We ran r2SCAN+U+rVV10 on NpNiCl6 in P-31m and found that its band centre from the valence band top (filled shells, Cl 3p) is -2.30 eV.
When Cs2KTbCl6 in Fm-3m is calculated with r2SCAN+rVV10, the band centre from the valence band top (filled shells, Cl 3p) is -0.85 eV.